Calculated properties

We ran HSE06 on RhCo6Al (space group P-6m2) and found that its net magnetization is 1.50 μB/atom.
We ran PET-OMat-S+D3(BJ) (machine-learned potential) on Sb4Te2S (space group R-3m, no. 166) (remark: doubtful: it relaxed to a cell whose proportions differ from the given one's by over 8%) and found that its stiffness matrix element C44 is 31.12 GPa and its Poisson's ratio ν_H in the Hill approximation is 0.308.
We ran HSE06 on PbSnO3 (space group Pnma, no. 62) (at 6 GPa) (remark: doubtful: it includes the strain energy of another functional's geometry) and found that its enthalpy with the Fd-3m phase taken as zero is -162.2 meV per atom.
When Co4N (space group Pm-3m) (+2% uniaxial strain along [001]) is calculated with PBEsol, the atomic volume is 10.0 Å³ per atom.
We ran r2SCAN on ZnGeS3 (space group R-3, no. 148) and found that its atomic volume is 19.7 Å³ per atom.
We ran PBEsol on MnRu3Co (space group I4mm, no. 107) (remark: not the ground state) and found that its net magnetization is 0.13 μB/atom.
We ran PET-OMat-S (machine-learned potential) on Mo2Co5Rh (space group Amm2) (+3% biaxial strain in the (010) plane) and found that its elastic strain energy is 27.41 meV per atom and its average in-plane stress (tensile positive) is 11.61 GPa.
When NaBa2Fe2N3 (space group C2/c, no. 15) is calculated with r2SCAN, the atomic volume is 18.1 Å³ per atom.
We ran LDA on LiCdBi (space group Cmcm) and found that its density of states N(E) averaged over approximately E_F ± 0.2 eV is 0.412 states/eV per atom.
We ran r2SCAN on Ga4SnSb2Te (space group Fmm2, no. 42) (I-42m order) and found that its lattice parameter a is 8.711 Å, its lattice parameter b is 8.716 Å, its lattice parameter c is 12.39 Å, its ρ_calc is 5.429 g/cm³ and its average nearest-neighbor distance ⟨d_NN⟩ is 2.645 Å.
When Ta2Pt2AlIn (space group P-4m2) is calculated with r2SCAN, the stiffness matrix element C33 is 267.8 GPa, the stiffness matrix element C44 is 93.74 GPa, the Poisson's ratio ν_H in the Hill approximation is 0.306, the longitudinal acoustic velocity (polycrystalline average) is 4.748 km s⁻¹, the v_t (polycrystal) is 2.510 km s⁻¹ and the θ_D^el is 312.0 K.
When Rb2Na2Cu2SbP (space group Pm, no. 6) is calculated with B1WC, the photon energy at which the absorption coefficient reaches 10 μm⁻¹ is 2.088 eV, the reflectivity at 589 nm is 30.66 %, the n at 589 nm is 3.404, the extinction coefficient k at 589 nm is 0.492, the n at 193 nm is 1.274 and the extinction coefficient k at 193 nm is 1.755.
We ran PET-MAD-S 1.6 (machine-learned potential) on ZnSiCl6 (space group R-3, no. 148) and found that its bulk modulus B is 42 GPa.
When VSb3N5 (space group Cm, no. 8) is calculated with PBEsol, the theoretical band-gap energy is 0.00 eV.
We ran r2SCAN on AuAg2Se2 (space group C2/m, no. 12) and found that its E_form is -0.07 eV per atom.
When Ba2Bi2O5 (space group Ima2, no. 46) (-4.5% biaxial strain in the (001) plane, other dimensions held) is calculated with HSE06 (remark: doubtful: two programs disagree under PBEsol), the distance from Bi to its farthest first-shell neighbor is 2.545 Å.